We ran r2SCAN+rVV10 on a neutral V$_{Ga}$ center (site 1 of 3) in In$_4$Ga$_3$Sb$_7$ in Cm, no. 8 (relative to the pure elements, supercell of 42 atoms) (remark: doubtful: it includes the strain energy of another functional's geometry) and found that its defect formation energy is 2.57 eV.